Calculated properties

| formula | symmetry | functional | result |
|---|---|---|---|
| Lu7TiPt16Cu8 | P4/mmm | r²SCAN | modulus of rigidity (G) 68 GPa; tensile modulus 181 GPa |
| Ho3PON4 | No. 140 | r²SCAN+rVV10 | heat of formation -2.19 eV per atom |